crystal	case	functional	remark	cant angle of the chains from the surface normal [deg]
clean rutile SnO2 (110) surface	ordered monolayer of the alcohol C8H18O (R-OH → RO* + H*, R = octyl, H* on a surface anion), surface density 2.33 molecules per nm², 1 in each cell	rev-vdW-DF2	this kind of calculation missed its lab check; sensitive to the slab's thickness; such tilts were far too large	66
bare Re(0001)	ordered monolayer of the phosphonic acid C4H11O3P (R-PO(OH)2 → RPO3H* + ½ H2, R = butyl), 3.81 molecules per nm², 1 per cell	rev-vdW-DF2	this kind of calculation missed its lab check; such tilts were far too large	53
bare α-Al2O3(1-102) slab	ordered monolayer of the alcohol C4H10O (R-OH → RO* + H*, R = butyl, H* on a surface anion), surface density 4.11 molecules per nm², 1 in each cell	rev-vdW-DF2	this kind of calculation missed its lab check; such tilts were far too large	41
bare Rh(111) substrate	ordered monolayer of the phosphonic acid C8H19O3P (R-PO(OH)2 → RPO3H* + ½ H2, R = octyl), surface density 3.22 molecules per nm², 1 in each cell	rev-vdW-DF2	this kind of calculation missed its lab check; such tilts were far too large	54
bare Al(111) substrate	ordered monolayer of the carboxylic acid C12H24O3 (R-COOH → RCOO* + ½ H2, R = 11-hydroxyundecyl), surface density 4.84 molecules per nm², 1 in each cell	rev-vdW-DF2	this kind of calculation missed its lab check; such tilts were far too large	35
clean rutile TiO2 (110) surface	ordered monolayer of the amine C12H27N (R-NH2 → RNH2*, R = dodecyl), surface density 2.61 molecules per nm², 1 in each cell	rev-vdW-DF2	this kind of calculation missed its lab check; sensitive to the slab's thickness; such tilts were far too large	63
bare Au(111) substrate	ordered monolayer of the carboxylic acid C13H10O2 (R-COOH → RCOO* + ½ H2, R = biphenyl-4-yl), surface density 3.43 molecules per nm², 1 in each cell	rev-vdW-DF2	this kind of calculation missed its lab check; such tilts were far too large; without the herringbone reconstruction	44
hydroxylated monoclinic ZrO2(-111) surface carrying 4.5 bridging OH per nm²	ordered monolayer of the silanetriol C12H28O3Si (O-H* + R-Si(OH)3 → O-Si(OH)2R* + H2O, R = dodecyl), surface density 2.25 molecules per nm², 1 in each cell	rev-vdW-DF2	this kind of calculation missed its lab check; such tilts were far too large; the silanes aren't cross-linked; protons moved, so the layer isn't quite the equation's product; includes a rearrangement of the surface	66
unfunctionalized TiN(100)	ordered monolayer of the carboxylic acid C12H24O3 (R-COOH → RCOO* + ½ H2, R = 11-hydroxyundecyl), surface density 3.74 molecules per nm², 1 in each cell	rev-vdW-DF2	this kind of calculation missed its lab check; such tilts were far too large	49
bare Ru(10-10) substrate	ordered monolayer of the amine C4H11N (R-NH2 → RNH2*, R = butyl), surface density 4.36 molecules per nm², 1 in each cell	rev-vdW-DF2	this kind of calculation missed its lab check; such tilts were far too large	50
bare Cu(100)	ordered monolayer of the sulfonic acid C4H10O3S (R-SO3H → RSO3* + ½ H2, R = butyl), 3.94 molecules per nm², 1 per cell	rev-vdW-DF2	this kind of calculation missed its lab check; such tilts were far too large	48
bare Ni(111) substrate	ordered monolayer of the thiol C11H24S (R-SH → RS* + ½ H2, R = undecyl), surface density 3.85 molecules per nm², 1 in each cell	rev-vdW-DF2	this kind of calculation missed its lab check; such tilts were far too large	46
clean rutile GeO2 (110) surface	ordered monolayer of the phosphonic acid C12H27O3P (R-PO(OH)2 → RPO3H* + H*, R = dodecyl, H* on a surface anion), surface density 2.8 molecules per nm², 1 in each cell	rev-vdW-DF2	this kind of calculation missed its lab check; sensitive to the slab's thickness; such tilts were far too large	59